Calculated properties

[DFT (r2SCAN)] Cu segregant at the Σ11 (113)[1-10] STGB in fcc Rh, solute concentration at the boundary of 1 atom/0.84 nm² (remark: this method missed its lab check): ΔE_seg for the most stable segregation site, bulk Rh substitutional reference (negative = attractive) = -0.13 eV